Computed values

Calculations on dissociative electron ionisation of an isolated WHF$_{5}$ molecule into WHF$_{4}$⁺, atomic fluorine and 2 outgoing electrons with CCSD(T)//ωB97X-D3(BJ) (remark: not checked against measurements) yield a thermochemical threshold energy at 0 K of 13.25 eV.

With PBE0-D3(BJ)//ωB97X-D3(BJ), we obtain for the gas-phase ion-pair formation e⁻ + ZrF4(NHMe2) → ZrF3(NHMe2)⁺ + F⁻ + e⁻ (remark: not checked against measurements) a thermochemical threshold energy at 0 K of 9.02 eV.

Calculations on the gas-phase dissociative electron attachment e⁻ + SiH3(tBu) → SiH2(tBu) + H⁻ with r2SCAN-D4//ωB97X-D3(BJ) (remark: not checked against measurements) yield a thermochemical threshold energy at 0 K of 3.06 eV.

With ωB97M-V//ωB97X-D3(BJ), we obtain for the gas-phase dissociative ionization e⁻ + Ru(O)H → RuH + O⁺ + 2 e⁻ (remark: not checked against measurements) a thermochemical threshold energy at 0 K of 18.49 eV.

With B2GP-PLYP-D3(BJ)//ωB97X-D3(BJ), we obtain for the gas-phase dissociative electron attachment e⁻ + SiMe(OMe)2 → Si(OMe)2 + CH3⁻ (remark: not checked against measurements) a thermochemical threshold energy at 0 K of 1.71 eV.

Calculations on F⁺ fragment ion production via e⁻ + RuF2(NH2) → RuF(NH2) + F⁺ + 2e⁻ in the gas phase with PBE0-D3(BJ)//ωB97X-D3(BJ) (remark: not checked against measurements; a ground state's spin is unsure) yield a thermochemical threshold energy at 0 K of 21.28 eV.

With r2SCAN-D4//ωB97X-D3(BJ), we obtain for the gas-phase dissociative electron attachment e⁻ + GaMeF → GaMe + F⁻ (remark: not checked against measurements) a thermochemical threshold energy at 0 K of 0.96 eV.

Calculations on the gas-phase dissociative electron attachment e⁻ + GeMe3(acac) → GeMe3 + acac⁻ (acac: acetylacetonato) with r2SCAN-D4//ωB97X-D3(BJ) (remark: not checked against measurements) yield a thermochemical threshold energy at 0 K of 0.46 eV.